We ran r2SCAN+rVV10 on rescaled r2SCAN geometries on the point defect Cl(i) in Ti5Si3 (P63/mcm) (under 1 bar each of HCl and H2, if no compound forms) (remark: not checked against measurements; beyond the dilute limit, so only a formal value) and found that its log₁₀ c_eq (dissolved Cl atoms per host atom, T = 100 °C) is 7.3, its log₁₀ c_eq (dissolved Cl atoms per host atom, T = 400 °C) is 1.3 and its log₁₀ c_eq (dissolved Cl atoms per host atom, T = 800 °C) is -1.3.

We ran PBEsol on rescaled r2SCAN geometries on the point defect Cl(i) in Al2Pt (Fm-3m) (Cl takes a site of Pt and pushes that atom out, under 1 bar each of HCl and H2, if no compound forms) (remark: not checked against measurements; the lowest interstitial has a host atom off its site, which may take a high barrier to reach; in the undisturbed crystal it would dissolve less, bind to vacancies much more strongly and perhaps move faster) and found that its log₁₀ c_eq (dissolved Cl atoms per host atom, T = 100 °C) is -20.2, its log₁₀ c_eq (dissolved Cl atoms per host atom, T = 400 °C) is -12.9 and its log₁₀ c_eq (dissolved Cl atoms per host atom, T = 800 °C) is -9.4.